{"compound": "the transition state of the gas-phase protolysis W(OH)Cl5 + H2O → W(OH)2Cl4 + HCl", "system": "singlet path", "method": "ωB97X-D3(BJ)", "bond-breaking W···Cl distance [Å]": 2.80, "W-Cl Mayer bond order (breaking bond)": 0.49, "bond-breaking H···O distance [Å]": 1.31, "H-O Mayer bond order (breaking bond)": 0.27, "forming W–O bond length [Å]": 2.02, "Mayer bond order (MBO) of the W–O bond being formed": 0.86}
{"compound": "V2N", "space_group": "P-31m", "system": "Mg incorporated on the vanadium sublattice, chemical potentials bounded by the elemental phases or spontaneous vacancy formation, competing compounds not considered", "method": "optB86b-vdW on r²SCAN geometries", "remark": "not checked against measurements", "defect formation energy of dissolved Mg, V-rich chemical potentials, bulk Mg reference [eV]": 1.65, "defect formation energy of dissolved Mg, N-rich chemical potentials, bulk Mg reference [eV]": 0.01}
{"compound": "gas-phase protolysis SiH(N(CH3)2)(OH)2 + H2O → Si(N(CH3)2)(OH)3 + H2", "method": "transition-state theory with Eckart tunneling on CCSD(T)//ωB97X-D3(BJ)", "remark": "the same calculation in ωB97M-V missed its lab check on rates", "log₁₀ of the rate coefficient in cm³ molecule⁻¹ s⁻¹ at 100 °C in the high-pressure limit": -32.9, "log₁₀ of the rate coefficient in cm³ molecule⁻¹ s⁻¹ at 200 °C in the high-pressure limit": -29.1, "log₁₀ of the rate coefficient in cm³ molecule⁻¹ s⁻¹ at 300 °C in the high-pressure limit": -26.5, "log₁₀ of the rate coefficient in cm³ molecule⁻¹ s⁻¹ at 400 °C in the high-pressure limit": -24.7}
{"compound": "MgZn3Se4", "space_group": "P-43m", "system": "interstitial P atom, ordered phase of the alloy", "method": "HSE06 hybrid DFT", "remark": "a lower state may be missing; a charge may not be stable; the host's gap may be too narrow; this method missed its lab check", "(1+/0) donor level above the valence band [eV]": 1.61, "(1+/0) donor level below the conduction band [eV]": 1.03, "(0/1-) acceptor level above the valence band [eV]": 1.66, "(0/1-) acceptor level below the conduction band [eV]": 0.98}
{"compound": "reaction H2O* → OH* + H* on Ru(10-15) precovered with 2.2 TMM per nm²", "system": "1.35 nm² cell, tmm: trimethylenemethane", "method": "rev-vdW-DF2", "remark": "this method missed its lab check on clean surfaces' barriers; the layer rearranges into a lower form than its reference; the layer has a lower arrangement that the search missed; counts from the reactant's rearranged layer; the search may have missed a lower arrangement of the layer", "E_a from the adsorbed reactant [eV]": 0.63}
{"compound": "amorphous ternary oxide containing indium and gallium in a mole ratio of 2 to 1", "system": "O atom (of a hydroxyl; neighbours In at 2.23 Å (which has 6 O), In at 2.26 Å (5 O); H at 0.971 Å; 0.97 Å from the defect) at interstitial H (charge +1; as a hydroxyl; nearest metals In at 2.6 Å, In at 2.6 Å, In at 2.8 Å, Ga at 2.8 Å and Ga at 3.0 Å)", "method": "r2SCAN meta-GGA", "remark": "such values missed their lab check; a learned potential made the glass; the sign means little, as η is near 1", "¹⁷O quadrupolar coupling constant C_Q [MHz]": 6.85, "η_Q": 0.78}
{"compound": "chlorine ad-atom on a free-standing GaTe sheet one layer thick", "method": "r²SCAN+rVV10", "remark": "not checked against measurements", "binding energy of the free neutral atom to the sheet (positive if bound) [eV]": 1.31}
{"compound": "sapphire (Al2O3)", "system": "Ge–Cl defect pair (Ge_Al–Cl_O), charge +1, spin 1/2, about C1 symmetry, nucleus: Al with 5 O at 1.77 to 2.02 Å and 1 Cl at 2.12 Å, 4.07 Å from the atom with the most spin", "method": "HSE06 hybrid DFT", "remark": "this charge is never the stable one; the isotropic part lacks core polarization", "a_iso(²⁷Al) [MHz]": 5.40, "b(²⁷Al) = (A_∥ − A_iso)/2 [MHz]": 0.59}
{"compound": "β-Si3N4(0001) with surface densities of 6.0 nm⁻² for NH2 and 6.0 nm⁻² for NH", "system": "band of the antisymmetric deformation of CH3 bonded to O (4 modes per cell) at the reacting site after the step N-H* + SiPh(OMe)3 → N-SiPh(OMe)2* + MeOH, 1.5 nm² per periodic cell", "method": "r²SCAN+rVV10", "remark": "such values missed their lab check in r2SCAN+rVV10; the product may have lower forms", "harmonic wave number of the lowest-energy mode in the band [cm⁻¹]": 1479, "harmonic vibrational frequency of the band's highest mode [cm⁻¹]": 1496}
{"compound": "hexagonal La2O3", "space_group": "P-3m1", "system": "Si on La's site next to Sr on La's site, charge +1, spin 1/2, about C1 symmetry, nucleus: Sr with 6 O at 2.40 to 2.78 Å, part of the defect, 5.51 Å from the atom with the most spin", "method": "HSE06 hybrid DFT", "remark": "a lower, rearranged state exists; the isotropic part lacks core polarization", "a_iso(⁸⁷Sr) [MHz]": 0.09, "b(⁸⁷Sr) (hyperfine convention A∥ = a + 2b) [MHz]": -0.04}
{"compound": "bare monoclinic HfO2(-111)", "system": "Br atom (bonded to 2 Hf of the surface) of reacted SiBr4 (split into Br3Si (on Hf and O) and Br (on Hf)), coverage 0.76 per nm²", "method": "HSE06 ΔSCF on r²SCAN+rVV10 geometries", "remark": "its lab check passed, but had no case like this; other products may be lower", "Br 3d5/2 core ionization energy (relative to the vacuum level of the surface with no adsorbate, calibrated using one experimental peak) [eV]": 73.55}
{"compound": "ligand-exchange intermediate for Ti(CH3)Br3(g) + Al(CH3)3(g) → Ti(CH3)2Br2(g) + Al(CH3)2Br(g)", "system": "spin singlet, original and newly formed bonds coexisting", "method": "ωB97X-D3(BJ)", "Ti-Br bond length (bond that breaks during the reaction) [Å]": 2.70, "Ti-Br Mayer bond order (bond broken by the reaction)": 0.55, "Al-C bond length (bond that breaks during the reaction) [Å]": 2.02, "Al-C Mayer bond order (bond broken by the reaction)": 0.74, "Ti–C separation for the bond created by the reaction [Å]": 2.44, "MBO(Ti–C) for the bond formed during the reaction": 0.49}